| crystal | space group | case | functional | remark | result |
|---|---|---|---|---|---|
| CuGaSeTe | I2<sub>1</sub>2<sub>1</sub>2<sub>1</sub> | - | PBEsol | - | lowest ω<sub>opt</sub>(Γ) (< 0 if imaginary) 56.33 cm-1 |
| SnGe<sub>7</sub>Si<sub>4</sub> | P1 | under biaxial strain of -0.8% in the (001) plane | PBEsol | - | lowest ω<sub>opt</sub>(Γ) (< 0 if imaginary) 60.07 cm-1 |
| Sn3GeS6Se2 | P3m1 | - | r2SCAN+rVV10 | without LO-TO splitting | highest phonon wavenumber at q = 0 (without LO–TO splitting) 364 cm-1 |
| cesium palladium oxide Cs<sub>2</sub>PdO<sub>2</sub> | Cmc2<sub>1</sub> | - | r2SCAN+D3(BJ)-ATM | - | E<sub>f</sub> -1.07 eV per atom |
| AgAuAlGaSe<sub>4</sub> | I-4 | - | r²SCAN | - | average electron effective mass 0.09 m_e |
| Mg<sub>2</sub>Ga<sub>2</sub>Se<sub>3</sub>Te<sub>2</sub> | P-3m1 | - | PET-OMAD-S+D3(BJ) (machine-learned potential) | - | volume per atom 24.3 Å³ per atom |
| CdIn<sub>2</sub>SiN<sub>4</sub> | I-42m | under 5 GPa | r²SCAN | - | volume per atom 13.2 Å³ per atom |
| Ga<sub>3</sub>AlP<sub>2</sub>As<sub>2</sub> | Pmm2 | - | DD-r2SCANH | - | computed band gap E<sub>g</sub> 2.06 eV |